DFT results

HSE06 predicts that Mg on Ga's site next to interstitial F in wurtzite GaN in P63mc (charge -1, spin 1/2, about Cs symmetry, nucleus: Ga with 4 N at 1.89 to 1.96 Å, 1.89 Å from the atom with the most spin) (remark: the isotropic part lacks core polarization) has a gallium-69 contact hyperfine constant of -101 MHz and a b(⁶⁹Ga) (axial hf term, A∥ = a + 2b) of 3.13 MHz.